Simulation summary

Crystal	Symmetry	Case	Method	Result
BiSb$_3$Se$_3$Te$_3$	Cm	-	PBE+D3(BJ)	unit-cell edge length a 7.233 Å; b-axis length 4.176 Å; cell parameter along the c axis 19.46 Å
TaNbMo$_2$Al$_{12}$	Pmmm	vanadium substitutional on Mo, 1 out of 4	DFT-r2SCAN	unit-cell edge length a 3.788 Å; b-axis length 7.654 Å; cell parameter along the c axis 8.397 Å; average distance from the dopant site to its 12 nearest neighbors 2.760 Å; volume change per atom -0.361 %